Computed values

Ti2MnNiPt2Al2 (P-4m2) was studied in DFT-r2SCAN, where its unscreened intraband plasma energy equals 3.04 eV, its energy of the lowest-lying plasmon equals 17.87 eV, its solar absorptance αs (opaque) equals 50 %, its T_lum (film thickness 10 nm) equals 17 %, its width of the hyperbolic region equals 0.00 eV and its mean ε2 over 800–2500 nm (interband only, no Drude term) equals 19.

AgZnAl2 (P4mm) was studied in DFT-r2SCAN, where its unscreened intraband plasma energy equals 9.24 eV, its minimum unscreened plasma energy over polarizations equals 8.15 eV, its energy of the lowest-lying plasmon equals 13.44 eV, its LSPR quality factor −ε′/ε″ (λ = 633 nm) equals 0.78, its solar absorptance αs (opaque) equals 17 % and its T_lum (film thickness 10 nm) equals 12 %.

CaNi5Sn3 (Cmcm) was studied in DFT-r2SCAN, where its unscreened intraband plasma energy equals 3.12 eV, its minimum unscreened plasma energy over polarizations equals 2.44 eV, its energy of the lowest-lying plasmon equals 14.46 eV, its LSPR quality factor −ε′/ε″ (λ = 633 nm) equals 0.27, its solar absorptance αs (opaque) equals 42 % and its T_lum (film thickness 10 nm) equals 34 %.

Sr2Au3Al (Fmmm) was studied in DFT-r2SCAN, where its unscreened intraband plasma energy equals 4.37 eV, its minimum unscreened plasma energy over polarizations equals 3.25 eV, its energy of the lowest-lying plasmon equals 8.11 eV, its LSPR quality factor −ε′/ε″ (λ = 633 nm) equals 0.76, its solar absorptance αs (opaque) equals 34 % and its T_lum (film thickness 10 nm) equals 41 %.

Within DFT-r2SCAN, Zr5SbP2 (I4/mcm) is found to have an unscreened intraband plasma energy of 2.30 eV, a minimum unscreened plasma energy over polarizations of 2.11 eV, an energy of the lowest-lying plasmon of 18.12 eV, a LSPR quality factor −ε′/ε″ (λ = 633 nm) of 0.08, a solar absorptance αs (opaque) of 45 % and a T_lum (film thickness 10 nm) of 29 %.

SrYGa3 (Cmcm) was studied in DFT-r2SCAN, where its unscreened intraband plasma energy equals 3.16 eV, its minimum unscreened plasma energy over polarizations equals 1.74 eV, its energy of the lowest-lying plasmon equals 12.75 eV, its solar absorptance αs (opaque) equals 50 %, its T_lum (film thickness 10 nm) equals 30 % and its width of the hyperbolic region equals 0.00 eV.

Within DFT-r2SCAN, PtIn (P63/mmc) is found to have an unscreened intraband plasma energy of 6.76 eV, a minimum unscreened plasma energy over polarizations of 5.28 eV, an energy of the lowest-lying plasmon of 11.63 eV, a LSPR quality factor −ε′/ε″ (λ = 633 nm) of 0.31, a solar absorptance αs (opaque) of 37 % and a T_lum (film thickness 10 nm) of 31 %.

Within DFT-r2SCAN, Ti4InC2Se (P-6m2) is found to have an unscreened intraband plasma energy of 2.88 eV, a minimum unscreened plasma energy over polarizations of 2.05 eV, an energy of the lowest-lying plasmon of 16.53 eV, a solar absorptance αs (opaque) of 48 %, a T_lum (film thickness 10 nm) of 28 % and a width of the hyperbolic region of 0.00 eV.

NiAuGa4 (P4/mmm) was studied in DFT-r2SCAN, where its unscreened intraband plasma energy equals 7.14 eV, its minimum unscreened plasma energy over polarizations equals 6.11 eV, its energy of the lowest-lying plasmon equals 14.79 eV, its LSPR quality factor −ε′/ε″ (λ = 633 nm) equals 0.33, its solar absorptance αs (opaque) equals 29 % and its T_lum (film thickness 10 nm) equals 26 %.

Co2Zn (I4/mmm) was studied in DFT-r2SCAN, where its unscreened intraband plasma energy equals 7.24 eV, its minimum unscreened plasma energy over polarizations equals 7.04 eV, its energy of the lowest-lying plasmon equals 14.84 eV, its LSPR quality factor −ε′/ε″ (λ = 633 nm) equals 0.30, its solar absorptance αs (opaque) equals 32 % and its T_lum (film thickness 10 nm) equals 28 %.

Within DFT-r2SCAN, CaY2SnN (P4/mmm) is found to have an unscreened intraband plasma energy of 3.28 eV, an energy of the lowest-lying plasmon of 8.25 eV, a solar absorptance αs (opaque) of 60 %, a T_lum (film thickness 10 nm) of 43 %, a width of the hyperbolic region of 0.00 eV and a mean ε2 over 800–2500 nm (interband only, no Drude term) of 11.

Within DFT-r2SCAN, CaAg6Ga2 (P4/mmm) is found to have an unscreened intraband plasma energy of 6.00 eV, a minimum unscreened plasma energy over polarizations of 5.12 eV, an energy of the lowest-lying plasmon of 7.84 eV, a LSPR quality factor −ε′/ε″ (λ = 633 nm) of 1.7, a solar absorptance αs (opaque) of 21 % and a T_lum (film thickness 10 nm) of 37 %.